DFT results

dissociative (e,2e) ionization of gas-phase ScCl3(C2H4) to C2H4⁺ and neutral ScCl3
functional: CCSD(T)//ωB97X-D3(BJ)
remark: not checked against measurements
thermochemical threshold energy at 0 K: 11.35 eV

Y single atom on pristine InSe monolayer, free-standing
functional: RPBE on r²SCAN+rVV10 geometries
remark: the same calculation in r2SCAN+rVV10 missed its lab check; may not be converged
energy relative to the free atom (at the transition state for passing through): -1.20 eV

clean Cu(111), bis(ethylcyclopentadienyl)ruthenium adsorbed on a full inhibitor layer of pyridine (bound by pyridine → C5H4N* + ½ H2; 4.7 per nm²), 1.48 nm² cell
functional: transition-state theory on optB88-vdW//r²SCAN+rVV10
remark: not checked against measurements; with estimated vibrations
log10 of the rate constant of molecular desorption in s⁻¹ (150 °C): 10.6
log10 of the rate constant of molecular desorption in s⁻¹ (250 °C): 12.1
log10 of the rate constant of molecular desorption in s⁻¹ (350 °C): 13.0

gas-phase reaction Si(OEt)4 → Si(OH)(OEt)3 + C2H4
functional: ωB97M-V//PBE0-D3(BJ)
remark: not checked against measurements
reaction enthalpy at 298 K: 58.5 kJ/mol
Gibbs energy of reaction at 298 K and 1 bar: 5 kJ/mol
Gibbs energy of reaction at 500 K and 1 bar: -33 kJ/mol
Gibbs energy of reaction at 700 K and 1 bar: -72 kJ/mol

free pair of neutral rhenium and mercury atoms, lowest electronic state found, positive if the Hg end is positive
functional: scalar-relativistic r²SCAN
dipole moment (0.45 Å apart): 0.40 D
dipole moment (0.5 Å apart): -2.08 D
dipole moment (0.6 Å apart): -3.84 D
dipole moment (0.7 Å apart): -1.37 D
dipole moment (0.8 Å apart): -0.64 D
dipole moment (0.9 Å apart): -0.37 D

fcc Ag, Ir_Ag defect
functional: RPBE
remark: the same calculation in PBEsol missed its lab check
relaxation volume: -6.6 Å³
slope of the formation energy with tensile biaxial strain in the (111) plane: 35 meV/%
slope of the formation energy with tensile strain under uniaxial stress along [100]: 5 meV/%

single Cu adatom on Ta(110) with Ag in a quarter of its top layer
functional: transition-state theory on RPBE with r²SCAN+rVV10's prefactor
remark: not checked against measurements; the added element's arrangement is assumed
rate per path of hopping in the easiest direction (25 °C): 140 s⁻¹
rate per path of hopping in the easiest direction (100 °C): 15000 s⁻¹
rate per path of hopping in the easiest direction (250 °C): 3.1e+06 s⁻¹
rate per path of hopping in the easiest direction (400 °C): 6e+07 s⁻¹

ZnGaInO4 [No. 10], nearest-neighbor V_O–Si_Ga pair, with its cations ordered, on the O site with 1 Ga + 3 In neighbours at a mean 2.15 Å, net spin 1 μB at charge +2 and 0 μB at charge +1, in a metastable form at charge +1
functional: HISS
remark: one charge is never the lowest (negative U); the pair isn't bound at some charges; such values missed their lab check
vertical photoionization energy (electron release from charge +1): 1.86 eV
vertical emission energy if radiative (hole capture at charge +1): 2.19 eV

gas-phase reaction Mg(NiPr2)2 → MgH(NiPr2) + iPrN=CMe2
functional: ωB97M-V//PBE0-D3(BJ)
remark: not checked against measurements
reaction enthalpy at 298 K: 128.4 kJ/mol
Gibbs energy of reaction at 298 K and 1 bar: 70 kJ/mol
Gibbs energy of reaction at 500 K and 1 bar: 26 kJ/mol
Gibbs energy of reaction at 700 K and 1 bar: -17 kJ/mol

Si(100)-(2×1) with the dangling bond of every dimer atom saturated by one H, Hf atom (in C9H24HfN3; bonded to 3 N, and to Si of the surface) of the adsorbed product of the step Si-H* + Hf(NEtMe)4 → Si-Hf(NEtMe)3* + HNEtMe, coverage 0.85 per nm²
functional: r²SCAN ΔSCF on r²SCAN+rVV10 geometries
remark: not checked against measurements; the product may have lower forms; less sure for a transition metal in a compound
core-level Hf 4f7/2 binding-energy shift (relative to Hf bonded to 4 N in gaseous Hf(NEtMe)4): -0.09 eV
initial-state part of the Hf 4f7/2 shift (relative to Hf bonded to 4 N in gaseous Hf(NEtMe)4): 1.24 eV
final-state (screening) part of the Hf 4f7/2 shift (relative to Hf bonded to 4 N in gaseous Hf(NEtMe)4): -1.33 eV

CH3CH(CH2)CH3* → CH3C(CH2)CH3* + H* on the Al-terminated RuAl(100) surface
functional: r²SCAN+rVV10//rev-vdW-DF2
remark: the same calculation in rev-vdW-DF2 missed its lab check
activation barrier from the adsorbed reactant: 1.00 eV

reaction CN* → C* + N* on Si/Ti-terminated C54-TiSi2(131) (axes a < b < c)
functional: RPBE//rev-vdW-DF2
remark: not checked against measurements; the surface itself rearranges
reaction energy (each species adsorbed separately): -0.44 eV

loss of NCO from PH2(NCO) to give PH2 in the gas phase
functional: ωB97M-V//ωB97X-D3(BJ)
remark: not checked against measurements
bond dissociation energy at 0 K: 3.59 eV

polar o-Hf0.5Zr0.5O2 with 6.25% of the cations replaced by La and 1.56% of the O sites left vacant as compensation, (111) film at -1% biaxial strain, one quasi-random Hf15Zr15La2O63 cell
functional: r²SCAN+rVV10
mean Bader charge of La: 2.14 e
mean Bader charge of Hf: 2.72 e
mean Bader charge of Zr: 2.68 e
mean Bader charge of O: -1.35 e

Si0.5Ge0.5(100) 2×1 with a single H bonded to each dimer atom, etch step (*Ge)2(*SiH)GeF + HF(g) + H2O(g) → (*Ge)(*SiH)GeF2 + *GeH + H2O(g) (HF breaking the Ge-Ge back bond, with H2O as the proton's relay), 1.22 nm² cell
functional: transition-state theory on HSE06-D3(BJ)//r²SCAN+rVV10
remark: r2SCAN+rVV10 missed its lab check on barriers; one random arrangement of the alloy
log10 of the rate constant of crossing the barrier in s⁻¹ (from the adsorbed state, 25 °C): -16.3
log10 of the rate constant of crossing the barrier in s⁻¹ (from the adsorbed state, 250 °C): -4.3
log10 of the rate constant of crossing the barrier in s⁻¹ (from the adsorbed state, 600 °C): 2.1

free pair of neutral cobalt and cesium atoms, lowest electronic state found, relative to the separate atoms
functional: scalar-relativistic LDA
remark: not checked against measurements
interaction energy (0.7 Å apart): 679.8 eV
interaction energy (0.8 Å apart): 409.2 eV
interaction energy (0.9 Å apart): 244.6 eV
interaction energy (1 Å apart): 147.0 eV
interaction energy (1.1 Å apart): 89.56 eV
interaction energy (1.2 Å apart): 55.01 eV

amorphous In-Ga-Zn oxide (In:Ga:Zn = 1:2:1), Zn atom (bonded to 4 O; to 5 O without the defect; 2.42 Å from the defect) at an O vacancy holding two H (charge 0; as two H on metals; the missing O was bonded to 1 In, 2 Ga and 1 Zn; nearest metals Ga at 1.8 Å, Ga at 2.1 Å, In at 2.1 Å, Zn at 2.6 Å and Zn at 3.6 Å)
functional: LAK on r²SCAN geometries
remark: such values missed their lab check; a learned potential made the glass
quadrupole coupling C_Q of ⁶⁷Zn: 25.8 MHz

amorphous In-Zn mixed oxide with a molar In-to-Zn ratio of 1:5, H atom (neighbours Zn at 1.65 Å (which has 3 O), Zn at 1.68 Å (3 O); nearest O at 2.71 and 2.74 Å) at an O vacancy holding two H (charge +1; as two H on metals; the missing O was bonded to 4 Zn; nearest metals Zn at 1.8 Å, Zn at 1.9 Å, Zn at 2.3 Å, Zn at 2.4 Å and Zn at 3.1 Å)
functional: HSE06 on r²SCAN geometries
remark: a learned potential made the glass; the structure isn't a minimum in HSE06; this form is never the stable one in HSE06
net s spin on the atom (in its PAW sphere): 0.001 electrons

the gas-phase ion-pair formation e⁻ + Zr(NMe2)(OH)2 → Zr(NMe2)(OH)⁺ + OH⁻ + e⁻
functional: r²SCAN-D4//ωB97X-D3(BJ)
remark: not checked against measurements
thermochemical threshold energy at 0 K: 9.60 eV

the aqueous cleavage of the Si-O bond of Si(OSiH3)F2-OSiH3 (a cluster model of SiO2) by water, 3 further explicit waters, in pure water, associative path
functional: ωB97M-V/SMD//B3LYP-D4
remark: this method missed its lab check
electronic energy of the third intermediate relative to the separated reactants (adduct): -17.5 kJ/mol
electronic energy of the fourth transition state relative to the separated reactants (Si-O breaks): -12.4 kJ/mol
electronic energy of the product complex relative to the separated reactants: -23.8 kJ/mol

the gas-phase ion-pair formation e⁻ + CH3CF=CH2 → CH3CFCH⁺ + H⁻ + e⁻, parent molecule: 2-fluoropropene
functional: CCSD(T)//ωB97X-D3(BJ)
remark: not checked against measurements
thermochemical threshold energy at 0 K: 13.24 eV

TiN(001)/m-ZrO2(010)/TiN(001) stack with 5.5 extra O atoms per nm², Ti atom (bonded to 3 O at 1.78 to 2.32 Å and 2 N at 1.94 to 2.05 Å; 1.7 Å from the defect's centre; 0.8 Å outside the electrode's outer plane) at a Ti vacancy (in the electrode's outer plane) in a stack
functional: LAK ΔSCF on r²SCAN geometries
remark: atoms' shifts narrowly missed their lab check; one small model of the interface; includes a wider rearrangement of the stack; atoms move off their sites
core-level Ti 2p3/2 binding energy (from the Fermi level, calibrated to one measured line): 456.32 eV
core-level Ti 2p binding-energy shift (relative to the mean line inside the electrode without the defect): 1.40 eV

3-layer stack of GaSe in AbbA CaaC AbbA stacking, sites lettered from the bottom, anions in capitals
functional: HSE06 on r²SCAN+rVV10 geometries
remark: not checked against measurements
valence band maximum relative to the vacuum above (at 0.12 of the way from Γ to M): -5.819 eV
share of the valence band maximum on layer 1 from the bottom: 25 %
share of the valence band maximum on layer 2 from the bottom: 50 %
share of the valence band maximum on layer 3 from the bottom: 25 %
conduction band minimum relative to the vacuum above (at Γ): -3.575 eV
share of the conduction band minimum on layer 1 from the bottom: 29 %

the gas-phase dissociation BCl(NH2) → BCl + NH2
functional: CCSD(T)//ωB97X-D3(BJ)
remark: not checked against measurements
bond dissociation energy at 0 K: 3.90 eV

amorphous oxide with a metal composition of In:Ga:Zn = 1:3:6, Zn atom (bonded to 4 O; 3.68 Å from the defect) at interstitial H (charge +1; as a hydroxyl; nearest metals Zn at 2.4 Å, Ga at 2.5 Å, Zn at 2.6 Å, Zn at 2.8 Å and Zn at 2.9 Å)
functional: r2SCAN
remark: such values missed their lab check; a learned potential made the glass; the sign means little, as η is near 1
quadrupole coupling C_Q of ⁶⁷Zn: 24.1 MHz
field-gradient asymmetry η: 0.93

substitutional Re on the Mo site in freestanding 2H-MoSe2 monolayer
functional: HSE06
remark: a hybrid suits the metal reservoir poorly; a lower bound, as the guest's own compounds aren't counted; not checked against measurements
formation energy when neutral (Mo-rich, with Re from hcp Re): 1.76 eV
formation energy when neutral (Se-rich, with Re from hcp Re): -0.55 eV

amorphous In-Ga-Zn oxide (In:Ga:Zn = 3:1:1), O atom (neighbours Ga at 1.94 Å (which has 4 O), In at 2.07 Å (4 O), In at 2.19 Å (6 O), In at 2.30 Å (6 O)), defect-free, quenched sample 2, 1 eV broadening, energy scale calibrated to ZnO's measured peak
functional: r²SCAN with half a core hole
remark: such values missed their lab check; a learned potential made the glass
onset of the O K-edge absorption (where the cross-section reaches 0.25 Mb): 531.93 eV
centroid of the O K-edge absorption (over 528 to 548 eV): 538.55 eV
peak energy of the O K-edge absorption (1st of 2 peaks): 534.8 eV
peak energy of the O K-edge absorption (2nd of 2 peaks): 537.9 eV

amorphous In-Zn mixed oxide with a molar In-to-Zn ratio of 5:1, In atom (neighbours O at 2.01, 2.04, 2.09 and 2.10 Å; nearest metal In at 3.16 Å; 2.5 Å from the defect) at interstitial H (charge +1; as a hydroxyl; nearest metals In at 2.5 Å, In at 2.7 Å, In at 2.8 Å, In at 2.8 Å and In at 2.9 Å)
functional: LAK on r²SCAN geometries
remark: such values missed their lab check, which had only other elements; a learned potential made the glass
quadrupole coupling C_Q of ¹¹⁵In: -211 MHz
field-gradient asymmetry η: 0.35

clean Ru(0001), reaction [C5H14NSi]* + Hf(NMe2)4 → NMe2* + [C5H14NSi]Hf(NMe2)3* (Hf(NMe2)4 = tetrakis(dimethylamido)hafnium) at a full inhibitor layer of (dimethylamino)trimethylsilane (bound by SiMe3(NMe2) → SiC5H14N* + ½ H2; 1.9 per nm²), 1.57 nm² cell, gas at 10 Pa
functional: transition-state theory on optB88-vdW//r²SCAN+rVV10
remark: not checked against measurements; from a constrained structure, not a true saddle; the product can fall back, so it assumes a further step that takes 1 s; with estimated vibrations
log10 of the net rate per site in s⁻¹, ignoring competing reactions (150 °C): -20.8
log10 of the net rate per site in s⁻¹, ignoring competing reactions (250 °C): -20.1
log10 of the net rate per site in s⁻¹, ignoring competing reactions (350 °C): -20.0

the aqueous equilibrium [La(H2O)9]³⁺ + NO3⁻ ⇌ [La(NO3)(H2O)7]²⁺ + 2 H2O, ligand, in any protonation state: nitrate
functional: LC-ωPBE-D3(BJ)/SMD//B3LYP-D4 with no outer waters
remark: the same calculation in ωB97M-V/SMD missed its lab check; the method's mean absolute error on like measurements is 8.8 log units
log10 of the binding constant at 25 °C: 0.9

an adatom of S on free-standing monolayer 1T-ZrS2
functional: r²SCAN+rVV10
remark: such values missed their lab check
transition level above valence band (+2/0): 0.00 eV
transition level below conduction band (+2/0): 1.54 eV
transition level relative to the vacuum level (+2/0): -6.80 eV
transition level above valence band (0/-2): 1.61 eV
transition level below conduction band (0/-2): -0.08 eV
transition level relative to the vacuum level (0/-2): -5.19 eV

amorphous In-Zn oxide (In:Zn = 1:3), O atom (neighbours Zn at 1.94 Å (which has 3 O), Zn at 2.07 Å (4 O), In at 2.12 Å (5 O), In at 2.22 Å (6 O); 2.93 Å from the defect) at an O vacancy (charge +1; the missing O was bonded to 1 In and 3 Zn; nearest metals Zn at 1.8 Å, Zn at 2.0 Å, Zn at 2.4 Å, In at 2.6 Å and Zn at 3.1 Å)
functional: LAK on r²SCAN geometries
remark: not checked against measurements; a learned potential made the glass; it may ionize in a larger cell; this form is never the stable one in HSE06
isotropic ¹⁷O hyperfine coupling: -44.9 MHz
principal ¹⁷O hyperfine value (smallest in size): -38.0 MHz
principal ¹⁷O hyperfine value (middle in size): -38.5 MHz
principal ¹⁷O hyperfine value (largest in size): -58.0 MHz